First-principles data

At the r²SCAN level, FeRh2In (P4/mmm) shows a lowest optical phonon at the zone centre (negative if imaginary) of 133.2 cm⁻¹. At the r2SCAN+SOC level, Ti3GaAl2 (Cmmm) shows a density of states within about 0.2 eV of the Fermi level of 0.729 states/eV per atom. At the GGA-PBEsol level, ordered Cd0.75Hg0.25Se0.5Te0.5 (P3m1) shows a shear modulus (Hill average) of 13.75 GPa, a Young's modulus (Hill average) of 37.49 GPa, an elastic constant C11 of 64.75 GPa, an elastic constant C12 of 38.97 GPa, an elastic constant C13 of 32.28 GPa and an elastic constant C33 of 74.10 GPa. At the GGA-PBEsol level, RbInO2 (R-3m) shows a long-wavelength refractive index (mean over directions) of 2.030 and a birefringence (extraordinary less ordinary index) of -0.137.